## AlN (aluminium nitride) in P6_3mc, no. 186, Fe replacing Al at the I2 fault, (0001) plane,, charge state 0
DFT-r2SCAN results
local magnetic moment on Fe in the site adjacent to the fault plane: 3.86 Bohr magnetons
magnetic moment of Fe far from the fault: 3.89 Bohr magnetons

## TiN in Fm-3m, Fe migration by the vacancy mechanism, on Ti's site, paired with a vacancy of Ti
PBEsol on r2SCAN geometries results
magnetic moment of Fe in the lowest-energy state: 2.80 Bohr magnetons

## Cu (copper) in Fm-3m, no. 225, iron on the copper sublattice at the γus configuration for (111) slip by 1/6[11-2]
DFT-r2SCAN results
local magnetic moment on Fe in the site adjacent to the fault plane: 2.97 Bohr magnetons
magnetic moment of Fe far from the fault: 2.96 Bohr magnetons

## TiSi2 (titanium disilicide) in Fddd, no. 70, Fe substituting for Ti at the (001) stacking fault, R = 1/4[110], b < a < c setting
DFT-r2SCAN results
local magnetic moment on Fe in the site adjacent to the fault plane: 2.06 Bohr magnetons
magnetic moment of Fe far from the fault: 2.07 Bohr magnetons

## RuAl (ruthenium monoaluminide) in Pm-3m, no. 221, Al-site Fe at the (110) generalized stacking fault, at the energy maximum along the [001] slip path,
DFT-r2SCAN results
remark: this method probably overstates the magnetism
local magnetic moment on Fe in the site adjacent to the fault plane: 3.17 Bohr magnetons
magnetic moment of Fe far from the fault: 2.79 Bohr magnetons